First-principles data

- La2CuAlO6 (No. 14), (100) slab: r²SCAN+U specific surface energy 1.25 J/m²
- LaSbTe3 (P4/nmm): r²SCAN+rVV10 theoretical density 6.49 g/cm^3, energy relative to competing phases 159 meV/atom, E_coh per atom 3.78 eV per atom, N(EF) 0.27 per eV per atom